DFT (r2SCAN) run on PrAgPb [P63mc] (remark: not the ground state) finished: magnetic moment = 0.73 μB per atom
DFT-PBEsol run on γ-TeO2, As(O) (next to 1 Te), 1 in 16 finished: net spin moment of the cell = 1 μB, largest spin moment on one atom = 0.442 μB
hybrid DFT (HSE06) run on intermetallic Ba2SrCa (110) surface [F-43m, #216], 13.3 Å film finished: calculated band gap = 0.00 eV
DFT (LDA) run on iron fluoride (FeF2), (001) thin film, about 10 Å thick, with H for the outermost F finished: magnetic moment = 1.26 μB per atom
MACE-MPA-0 (machine-learned potential) run on W2V2S7Se [P3m1], Cl substituting for S (site 6 of 7), 1 in 21 (remark: doubtful: it includes the strain energy of another functional's geometry) finished: substitution energy = -0.47 eV
MACE-MPA-0 (machine-learned potential) run on intermetallic Ba2SrAg6 [P-31m, #162], Sr(Ba)^×, 27-atom cell, from the pure elements finished: formation energy = -0.01 eV
vdW-DF3-opt2 run on F1 O3 Se1 Y1 (001) surface [P21/c, #14], 7.0 Å film finished: electron affinity = 2.20 eV
DFT-PBEsol run on La3RuTe [C2/m], (010) surface, 4.3 Å film finished: surface energy = 0.78 J/m²